First-principles data

Within ωB97M-V/SMD//B3LYP-D4 with no outer waters, [Mo(NH2OH)(H2O)5]3+ in water (octahedral, quartet, ligand bound by 1 O on N, protonated at amine N; ligand, in any protonation state: hydroxylamine) is found to have a Wiberg bond order from Mo to the ligand's O on N of 0.57, a smallest Wiberg bond order among the Mo–OH2 bonds of 0.32 and a maximum molybdenum–water bond order (Wiberg) of 0.36.